Simulation summary

crystal & system & functional & remark & result \\
\hline
antipolar Pbca phase of Hf0.5Zr0.5O2 with 6.25% Si substitution on the cation sublattice & on a (001) polar-phase template at +1% epitaxial strain, in its own energetically favored orientation, one Hf15Zr15Si2O64 quasirandom configuration & r2SCAN+rVV10 & - & effective coordination of Si atoms 4.3; average bond length of Si 1.723 Å; effective coordination of Hf atoms 6.7; average bond length of Hf 2.142 Å; effective coordination of Zr atoms 6.7; average bond length of Zr 2.152 Å \\
a-In–Ga–Zn–O with cation ratio In:Ga:Zn = 1:3:2 & O atom (neighbours Ga at 1.82 Å (which has 4 O), Ga at 1.83 Å (4 O), Zn at 2.11 Å (4 O)), defect-free, melt-quenched sample 2 & LAK ΔSCF on r2SCAN geometries & not checked against measurements; a learned potential made the glass & ΔBE(O 1s) relative to the O mean in the defect-free film -0.01 eV \\
β-Ga2O3 & C-on-O substitution (C_O), ground-state configuration in each charge state & HSE06 & not checked against measurements & P_min (q = 0), lowest principal value of the elastic dipole tensor Pij (P > 0 for expansion) -5.1 eV; P2 (q = 0), elastic dipole tensor eigenvalue with P1 ≤ P2 ≤ P3 (positive for expansion) 10.1 eV; elastic dipole tensor, max. principal value (q = 0, > 0 for expansion) 11.3 eV \\
a-In–Ga–Zn–O with cation ratio In:Ga:Zn = 4:1:1 & O atom (bonded to 4 In at 2.11 to 2.32 Å), defect-free, melt-quenched sample 1 & HSE06 on r2SCAN geometries & such values missed their lab check; a learned potential made the glass & ¹⁷O quadrupole coupling constant (C_Q) 2.71 MHz \\